| crystal | symmetry | case | functional | result |
|---|---|---|---|---|
| Ga12N14O2Zn5 | #44 | - | QSGW with the vertex | band gap by QSGW with the vertex 3.20 eV |
| BaBiCdLi5Sb3Y | #156 | temperature: 300 | Boltzmann equation in r²SCAN | mean lattice thermal conductivity at 300 K by the Boltzmann equation in r2SCAN 1.08 W/(m K); lattice thermal conductivity in its worst direction at 300 K by the Boltzmann equation in r2SCAN 0.79 W/(m K); ratio of the best direction's lattice thermal conductivity to the worst's at 300 K by the Boltzmann equation in r2SCAN 1.54; mean width of the phonons, as a share of their frequency, at 300 K by the Boltzmann equation in r2SCAN 5.68 %; share of the lattice thermal conductivity that is tunnelling between modes at 300 K by the Boltzmann equation in r2SCAN 15.85 % |
| Tb2Ni6InAl9 | P6/mmm | - | DFT (r2SCAN) | shear modulus 83 GPa; Young's modulus 204 GPa |
| B2GaLi2 | #166 | - | r²SCAN+rVV10 | magnetic moment 0.00 μB/atom |
| KNa2O4P | #33 | - | DFT (r2SCAN) | static dielectric constant 6.3 |
| As2KLa2O5Ru2Sc2 | #139 | (101) surface plane | DFT (r2SCAN) | work function 2.39 eV |
| Al9Sb5Te6 | #25 | temperature: 300 | hybrid DFT (HSE06) | lattice thermal conductivity in its best direction at 300 K by the Boltzmann equation in HSE06 9.27 W/(m K); mean lattice thermal conductivity with one isotope of each element at 300 K by the Boltzmann equation in HSE06 5.26 W/(m K); share of the heat-carrying phonons' scattering that is by four-phonon collisions at 300 K by the Boltzmann equation in HSE06 12.4 %; free path beyond which half of the heat is carried at 300 K by the Boltzmann equation in HSE06 52.9 nm; lattice thermal conductivity along a at 300 K by the Boltzmann equation in HSE06 9.27 W/(m K); lattice thermal conductivity along b at 300 K by the Boltzmann equation in HSE06 3.68 W/(m K) |
| NbNi4TaZn2 | #123 | - | DFT (r2SCAN) | density 10.31 g/cm³; energy above competing phases 52 meV/atom; cohesive energy 4.74 eV/atom; states at Fermi level 0.89 per eV per atom |